Computed values

Compound; System; Theory; Remark; Distance between neighboring atomic planes at the interface of layers 1 and 2 from the bottom [Å]; Distance between neighboring atomic planes at the interface of layers 2 and 3 from the bottom [Å]; Distance between neighboring atomic planes at the interface of layers 3 and 4 from the bottom [Å]; Distance between neighboring atomic planes at the interface of layers 4 and 5 from the bottom [Å]
5-layer stack of MoS2 in AbA BaB AcA CaC AcA stacking; stacking listed bottom to top, anions in uppercase; rev-vdW-DF2; not checked against measurements; 3.040; 3.014; 3.039; 3.040
a 5-layer stack of BN in Ab Ca Ab Ba Ac stacking; sites lettered from the bottom, anions in capitals; r²SCAN+rVV10; -; 3.275; 3.262; 3.273; 3.275
5-layer stack of WSe2 in AbA BcB CaC AcA CbC stacking; stacking listed bottom to top, anions in uppercase; DFT (LDA); not checked against measurements; 3.079; 3.087; 3.071; 3.082
a 5-layer stack of WS2 in AbA BaB AcA CbC BcB stacking; sites lettered from the bottom, anions in capitals; r²SCAN+rVV10; -; 3.134; 3.117; 3.116; 3.134